Simulation summary

the complexation of aqueous Sn(OH)₄(H₂O)₂ by C₂H₅NO₂ to form Sn(C₂H₄NO₂)(OH)₃(H₂O) plus 2 H₂O (ligand, in any protonation state: glycinate) was studied in ωB97M-V/SMD//B3LYP-D4 with 12 explicit outer waters (remark: not checked against measurements, and ωB97M-V/SMD's mean absolute error on binding constants is 1.8 log units), where its logarithmic equilibrium constant log K at 25 °C equals 4.0 and its standard reaction Gibbs energy at 25 °C equals -22.7 kJ mol⁻¹.
Within PBE0-D3(BJ)/SMD//B3LYP-D4 with no outer waters and a literature proton hydration energy, the aqueous equilibrium [TiO(H2O)5]²⁺ + Cl⁻ + H⁺ ⇌ [TiCl(OH)(H2O)4]²⁺ + H2O (remark: not checked against measurements, and ωB97M-V/SMD's mean absolute error on binding constants is 8.1 log units) is found to have a logarithmic equilibrium constant log K at 25 °C of 0.8.